Experiment gives HfO2 (phase not stated) an electron affinity of 2.5 eV. Calculations on the (100) surface of HfO2 in P42/nmc (3.5 Å film) with LDA yield an electron affinity of 2.57 eV.
With revPBE+D3(BJ), we obtain for the (110) surface of Ca3BN3 in P4/mmm (12.5 Å film) an electron affinity of 1.75 eV.
Calculations on a (1 1 0)-oriented ordered K₀.₅Rb₀.₅Au surface in No. 225 (8.7 Å thick film) with r2SCAN+rVV10 yield an electron affinity of 2.76 eV.
With r²SCAN, we obtain for a (1 1 1)-oriented vacancy-ordered double perovskite Cs₂TeI₆ surface (20.1 Å thick film) an electron affinity of 4.31 eV.